Calculated properties

Compound; System; Theory; Remark; Lowest principal value of the defect elastic dipole, q = +2, Fermi energy at the valence-band maximum (expansion positive) [eV]; P_2 (principal elastic dipole components ordered P_1 ≤ P_2 ≤ P_3, positive = expansive), q = +2, E_F = E_VBM [eV]; P_max(q = +2, E_F = E_VBM), largest eigenvalue of the elastic dipole tensor (positive = expansion) [eV]
α-aluminum(III) oxide; C substituting for O complexed with Zn substituting for Al (CO–ZnAl), in its lowest form at each charge; r2SCAN meta-GGA; "the supercell may bias an open shell's anisotropy; not checked against measurements"; 5.7; 20.9; 25.4